Calculated properties

Task: estimate the DFT-PBEsol result for Sr2Mn2O5 (P4/mmm) (started as P4/mmm) (remark: not the ground state).
Answer: net magnetization 0.77 μB per atom

Task: estimate the PW91 result for Fe2CoNi (P4/mmm) (-0.5% biaxial strain in the (001) plane) (remark: doubtful).
Answer: average of the two in-plane principal stresses (tension taken as positive) -0.528 GPa